amorphous form of InGaZnO₄, O atom (bonded to 1 Ga and 3 Zn; 3.10 Å from the defect) at interstitial H (charge +1; as a hydroxyl; nearest metals Zn at 2.5 Å, Zn at 2.5 Å, In at 2.6 Å, Zn at 2.7 Å and Ga at 3.1 Å) / r2SCAN meta-GGA (remark: such values missed their lab check; a learned potential made the glass; includes a lasting rearrangement of the glass) / quadrupole coupling C_Q of ¹⁷O: 2.59 MHz / field-gradient asymmetry η: 0.80
amorphous Ga-Zn oxide (Ga:Zn = 5:1), O atom (bonded to 2 Ga and 2 Zn; to 2 Ga and 1 Zn without the defect; 3.34 Å from the defect) at interstitial H (charge +1; as a hydroxyl; nearest metals Zn at 2.4 Å, Ga at 2.6 Å, Ga at 2.6 Å, Zn at 2.8 Å and Zn at 2.8 Å) / HSE06 on r2SCAN geometries (remark: such values missed their lab check; a learned potential made the glass) / quadrupole coupling C_Q of ¹⁷O: -2.01 MHz
amorphous In-Ga oxide (In:Ga = 1:1), O atom (bonded to 3 In and 1 Ga at 2.12 to 2.22 Å), defect-free, quenched sample 2 / r2SCAN meta-GGA (remark: such values missed their lab check; a learned potential made the glass) / quadrupole coupling C_Q of ¹⁷O: 3.07 MHz / field-gradient asymmetry η: 0.58
amorphous Ga2O3, O atom (bonded to 4 Ga; 3.31 Å from the defect) at interstitial H (charge -1; as H on metal; nearest metals Ga at 1.6 Å, Ga at 2.8 Å, Ga at 2.9 Å, Ga at 3.0 Å and Ga at 3.2 Å) / r2SCAN meta-GGA (remark: such values missed their lab check; a learned potential made the glass; usually not the lowest form at this charge) / quadrupole coupling C_Q of ¹⁷O: 2.72 MHz / field-gradient asymmetry η: 0.69
amorphous oxide of In and Zn in the atomic ratio 1:1, O atom (bonded to 1 In and 3 Zn; 3.46 Å from the defect) at interstitial H (charge -1; as a hydroxyl; nearest metals In at 2.3 Å, In at 2.7 Å, Zn at 2.8 Å, In at 2.8 Å and Zn at 3.0 Å) / LAK on r2SCAN geometries (remark: such values missed their lab check; a learned potential made the glass; it may ionize in a larger cell; metals trap two of the electrons, and in HSE06 such forms are almost never as stable as charge +1; includes a lasting rearrangement of the glass; the sign means little, as η is near 1) / quadrupole coupling C_Q of ¹⁷O: 1.28 MHz
In-Ga-Zn oxide (amorphous, 2:1:2 metal atomic ratio), O atom (bonded to 1 Ga and 3 Zn at 1.86 to 2.15 Å), defect-free quenched configuration #4 / r2SCAN with semicore states (remark: such values missed their lab check; a learned potential made the glass) / quadrupole coupling C_Q of ¹⁷O: 3.02 MHz
amorphous In-Ga-Zn oxide (In:Ga:Zn = 2:1:1), O atom (bonded to 2 In and 1 Ga at 1.85 to 2.14 Å), defect-free, quenched sample 3 / LAK on r2SCAN geometries (remark: such values missed their lab check; a learned potential made the glass) / quadrupole coupling C_Q of ¹⁷O: 4.04 MHz
In-Ga-Zn oxide (amorphous, 3:1:2 metal atomic ratio), O atom (bonded to 1 In and 3 Zn at 1.95 to 2.25 Å), defect-free quenched configuration #1 / HSE06 on r2SCAN geometries (remark: such values missed their lab check; a learned potential made the glass) / quadrupole coupling C_Q of ¹⁷O: 1.55 MHz
In-Ga-Zn oxide (amorphous, 1:1:2 metal atomic ratio), O atom (bonded to 2 In, 1 Ga and 1 Zn; 3.59 Å from the defect) at interstitial H (charge -1; as H on metal; nearest metals Zn at 1.7 Å, In at 1.9 Å, Ga at 2.9 Å, Zn at 3.4 Å and Zn at 3.5 Å) / LAK on r2SCAN geometries (remark: such values missed their lab check; a learned potential made the glass; usually not the lowest form at this charge) / quadrupole coupling C_Q of ¹⁷O: -4.03 MHz
In-Ga-Zn oxide (amorphous, 5:1:3 metal atomic ratio), O atom (bonded to 1 In, 1 Ga and 1 Zn at 1.80 to 2.19 Å), defect-free quenched configuration #1 / HSE06 on r2SCAN geometries (remark: such values missed their lab check; a learned potential made the glass) / quadrupole coupling C_Q of ¹⁷O: 5.21 MHz
amorphous In-Ga-Zn oxide (In:Ga:Zn = 4:2:3), O atom (bonded to 2 In and 2 Zn; 3.59 Å from the defect) at an O vacancy holding one H (charge -1; as H on metal; the missing O was bonded to 2 In and 2 Ga; nearest metals In at 1.5 Å, Zn at 1.7 Å, In at 2.3 Å, Ga at 2.8 Å and Ga at 3.7 Å) / r2SCAN meta-GGA (remark: such values missed their lab check; a learned potential made the glass; metals trap two of the electrons, and in HSE06 such forms are almost never as stable as charge +1) / quadrupole coupling C_Q of ¹⁷O: -2.23 MHz / field-gradient asymmetry η: 0.25
In-Ga-Zn oxide (amorphous, 1:1:4 metal atomic ratio), O atom (bonded to 4 Zn; to 3 Zn without the defect; 3.00 Å from the defect) at interstitial H (charge -1; as H on metal; nearest metals Ga at 1.5 Å, In at 2.3 Å, Zn at 2.5 Å, Zn at 2.5 Å and Zn at 3.1 Å) / r2SCAN meta-GGA (remark: such values missed their lab check; a learned potential made the glass; usually not the lowest form at this charge; includes a lasting rearrangement of the glass) / quadrupole coupling C_Q of ¹⁷O: 1.85 MHz / field-gradient asymmetry η: 0.71